r²SCAN+U gives Na4Ni5(PO4)2(P2O7)2 in P21/c, No. 14 a mean Bader charge (Na) of 0.90 e, a mean Bader charge (Ni) of 1.42 e, a mean Bader charge (P) of 3.87 e and a mean Bader charge (O) of -1.54 e. r²SCAN gives Nb2Ni3Ga in P63/mmc, No. 194 a mean Bader charge (Nb) of 0.93 e, a mean Bader charge (Ni) of -0.57 e and a mean Bader charge (Ga) of -0.16 e.